Simulation summary

Crystal & Space group & Functional & Volume per atom [Å3/atom] \\
\hline
Li$_2$Ga$_2$Se$_3$S & C2, #5 & DFT (r2SCAN) & 22 \\